DFT results

Crystal, Symmetry, Method, Remark, Magnetic moment per atom [μB/atom]
HfCr3N4, Pm-3m, r2SCAN, not the ground state, 1.10